Formula, Symmetry, System, Method, Remark, E_surf [J/m2]
Ga4AlN3P2, C2, "(100) surface, 3.8 Å film", HISS, doubtful: it includes the strain energy of another functional's geometry, 1.82
tetragonal PtPd8(001) surface, I4/mmm, 7.8 Å film, DFT (r2SCAN), -, 1.77
rhombohedral ordered Cd0.5Zn0.5S0.75Se0.25(11-20) surface, R3m, 10.0 Å film, r2SCAN+D4, -, 0.52
monoclinic ordered Cd0.8Hg0.2Se0.2Te0.8(010) surface, Cm, 6.8 Å film, r2SCAN+SOC, doubtful: it includes the strain energy of another functional's geometry, 0.28
inverse perovskite Ba3SiO(001) surface, -, 11.1 Å film, DFT (r2SCAN), -, 0.47
CaNiAgGe, P4/nmm, "(100) surface, 9.8 Å film", MS1, doubtful: it includes the strain energy of another functional's geometry, 0.74
Zr2Sn, P4/nmm, "(100) surface, 4.1 Å film", DFT (PBEsol), -, 1.77
rhombohedral MgBe2Zn2S5(11-20) surface, R3m, 7.3 Å film, DFT (PBEsol), -, 0.47
monoclinic LiPoO2Br(010) surface, P21/m, 6.1 Å film, DFT (r2SCAN), -, 0.46
tetragonal PtPd4Cu4(001) surface, I4/mmm, 7.4 Å film, rev-vdW-DF2, doubtful: it includes the strain energy of another functional's geometry, 1.86
ZrTaSi, P4/nmm, "(100) surface, 7.6 Å film", hybrid DFT (HSE06), doubtful: it includes the strain energy of another functional's geometry, 2.66
monoclinic BiTeS(110) surface, C2/m, 16.4 Å film, optPBE-vdW, -, 0.39
monoclinic Sr2ZrSnO6(010) surface, P21/c, 8.7 Å film, DFT (PBEsol), -, 1.29
Sc3BiS6, P21/m, "(010) surface, 7.5 Å film", TM, doubtful: it includes the strain energy of another functional's geometry, 0.77
LaYO2, R-3m, "(10-10) surface, 11.0 Å film", DFT (r2SCAN), -, 0.79
rhombohedral SrCaNI(11-20) surface, R-3m, 9.6 Å film, DFT (PBEsol), -, 0.60
tetragonal DyRh2Si2(100) surface, I4/mmm, 4.0 Å film, DFT (PBEsol), -, 2.05
tetragonal Y4ScCu5(101) surface, P4/mmm, 13.3 Å film, r2SCAN+SOC, doubtful: it includes the strain energy of another functional's geometry, 1.50
rhombohedral HfTi2C2(11-20) surface, R-3m, 7.9 Å film, hybrid DFT (HSE06), doubtful: it includes the strain energy of another functional's geometry, 2.94
CaCu4Zn4, I4/m, "(100) surface, 8.2 Å film", DFT (PBEsol), "doubtful: the cells may differ in a second way, such as a distortion that only some of them made, so their differences needn't come from the stated change", 0.77
PbSnSSe, R-3m, "(10-10) surface, 4.8 Å film", MACE-MPA-0 (machine-learned potential), doubtful: a label or description may not fit the structure that was computed, 0.19
Ti6C2N, P42/mnm, "(100) surface, 5.0 Å film", SevenNet-0 (machine-learned potential), -, 2.37
Ti3MoCu2, P4/mmm, "(110) surface, 8.9 Å film", hybrid DFT (HSE06), doubtful: it includes the strain energy of another functional's geometry, 2.08
rhombohedral ordered AlP0.5As0.5(11-20) surface, R-3m, 5.4 Å film, r2SCAN+D4, -, 1.09
orthorhombic Si2CSn(100) surface, Fmm2, 9.2 Å film, DFT (PBEsol), -, 1.05
Ti2Te3, C2/m, "(100) surface, 12.0 Å film", r2SCAN+SOC, doubtful: it includes the strain energy of another functional's geometry, 0.12
tetragonal Co2Cu2Al(001) surface, I4/mmm, 21.3 Å film, EAM (force field), -, 1.57
monoclinic FeBi2SnO6(010) surface, P21/c, 12.0 Å film, DFT (r2SCAN), -, 0.75
tetragonal Na2CdTiO4(100) surface, I-4, 10.2 Å film, MACE-MPA-0 (machine-learned potential), -, 0.87
rhombohedral Sr4Te3(10-11) surface, R-3m, 11.9 Å film, DFT (r2SCAN), -, 0.77
SrAg2Te2, C2/c, "(010) surface, 8.8 Å film", DFT (PBEsol), -, 0.46
cubic MgScNiCu(110) surface, F-43m, 6.6 Å film, DFT (r2SCAN), -, 1.37